First-principles data

PET-OMat-S (machine-learned potential) run on Nb5Pd (space group Cmmm), -1% biaxial strain in the (010) plane finished: lowest optical phonon at the zone centre (negative if imaginary) = 111.4 cm⁻¹